First-principles data

Al2SnCl8 (110) surface [C2/c] by r2SCAN+rVV10 (remark: perhaps lowered by a distortion) => surface energy σ 0.14 J/m^2
Zn5SeS4 [I-4], temperature: 900, bands: hse06, carriers: electrons, doping: 19 by r2SCAN's bands fitted to HSE06's (with spin-orbit coupling) => HSE06+SOC band gap of the bands used 3.00 eV